{"formula": "MgCdZn4O6", "sg": "P3m1", "xc": "DFT (PBE)", "calculated bandgap energy [eV]": 0.38}
{"formula": "chalcopyrite magnesium silicon nitride", "sg": "I-42d", "xc": "DFT (PBEsol)", "cell volume per atom [Å³/atom]": 10.6}
{"formula": "ZrWN2", "sg": "R-3m", "case": "at 10 gigapascals", "xc": "DFT (PBE)", "cell volume per atom [Å³/atom]": 10.7}
{"formula": "GaAl2As3", "sg": "P3m1", "case": "(0001) in-plane biaxial strain of -1.2%", "xc": "PET-MAD-S 1.6+D3(BJ) (machine-learned potential)", "cell volume per atom [Å³/atom]": 22.1}
{"formula": "MgMnCo2Ag2", "sg": "P21/m", "xc": "DFT (PBE)", "calculated bandgap energy [eV]": 0.00}
{"formula": "Pd3AuSn2", "sg": "P-3m1", "case": "under uniaxial strain of -1% in the [1-100] direction", "xc": "PW91", "D(E) averaged from about 0.2 eV below to about 0.2 eV above EF [states/eV per atom]": 0.320, "strain energy Es [meV atom⁻¹]": 0.402, "stress along the uniaxial loading direction (positive for tension) [GPa]": -0.692}
{"formula": "Ni2Si3", "sg": "P-3m1", "xc": "DFT (PBE)", "density [g cm⁻³]": 5.190, "mean distance to the closest neighbouring atom [Å]": 2.344, "a-axis lattice constant [Å]": 3.843, "lattice parameter c [Å]": 5.044, "average of the 7 shortest interatomic distances from the Ni site [Å]": 2.383}
{"formula": "Co3Pd2Ni3", "sg": "Pm", "case": "(001) in-plane biaxial strain of -2%", "xc": "DFT (PBE)", "longest Ni bond length in the first coordination shell [Å]": 2.660, "out-of-plane strain ε⊥ for the (001) orientation [%]": 1.512}
{"formula": "YGaAlN3", "sg": "Cm", "xc": "MACE-MPA-0 (machine-learned potential)", "Hill-averaged shear modulus GH [GPa]": 64.81, "Hill Young's modulus EH [GPa]": 169.8, "Poisson's ratio (Voigt–Reuss–Hill average)": 0.310, "polycrystalline longitudinal elastic wave velocity vl [km/s]": 6.979, "polycrystalline transverse sound velocity [km/s]": 3.661, "Debye temperature from elastic constants [K]": 518.1}
{"formula": "CuBiH4", "sg": "Cmmm", "case": "at 2 gigapascals", "xc": "DFT (PBE)", "density of states at the Fermi energy [states/eV per atom]": 0.199}
{"formula": "WReO6", "sg": "P4/mmm", "case": "started as Pmm2", "xc": "DFT (PBE)", "calculated bandgap energy [eV]": 0.00}
{"formula": "vanadium(IV) oxide(R)", "xc": "DFT (PBEsol)", "D(E) averaged from about 0.2 eV below to about 0.2 eV above EF [states/eV per atom]": 0.506, "spin polarisation near the Fermi level [%]": 82.97, "maximum spin magnetic moment on a single atom [μB]": 0.801}